According to ωB97M-V//ωB97X-D3(BJ), gaseous VH(NHMe)3 (name: hydridotris(methylamido)vanadium) has a V 3d character of the orbital vacated on vertical ionization of 89 % and a root-mean-square radius of the orbital emptied on vertical ionisation of 1.1 angstrom.